[DFT (PBEsol)] HfNTi [Cmmm, #65], (010) facet, 7.5 Å thick: specific surface energy = 2.83 J/m^2
[PET-MAD-S 1.6 (machine-learned potential)] Li2Mg [Cmcm], (100) surface, 4.9 Å film: specific surface energy = 0.53 J/m^2
[RPBE] Nb₂O₅ [Pmmn, #59], (100) facet, 9.5 Å thick (remark: doubtful: it includes the strain energy of another functional's geometry): specific surface energy = 0.46 J/m^2
[PET-OMat-S (machine-learned potential)] AuCuSn₂ [Imm2, #44], (010) facet, 5.2 Å thick: specific surface energy = 0.83 J/m^2
[PET-OMat-S (machine-learned potential)] L12 Fe₃Pd, (111) facet, 8.6 Å thick: specific surface energy = 1.85 J/m^2
[DFT (PBEsol)] Ta2Ga3 [P4/m], (100) surface, 22.1 Å film: specific surface energy = 2.01 J/m^2
[PET-OMat-S (machine-learned potential)] Sn2SeTe [C2/m], (100) surface, 14.2 Å film: specific surface energy = 0.18 J/m^2
[PET-OMat-S (machine-learned potential)] ScYN2 [P4/mmm], (110) surface, 14.1 Å film: specific surface energy = 0.92 J/m^2
[PET-OMat-S (machine-learned potential)] CMoNZr [P3m1, #156], (112̄0) facet, 6.0 Å thick: specific surface energy = 2.23 J/m^2
[PET-OMat-S (machine-learned potential)] Mn2V2O7 [C2/m], (010) surface, 12.8 Å film: specific surface energy = 0.61 J/m^2
[PET-OMat-S (machine-learned potential)] GaInO₄Zn [R3m, #160], (112̄0) facet, 6.6 Å thick: specific surface energy = 0.95 J/m^2
[WC] CrP₂V [Imm2, #44], (010) facet, 4.7 Å thick (remark: doubtful: it includes the strain energy of another functional's geometry): specific surface energy = 2.87 J/m^2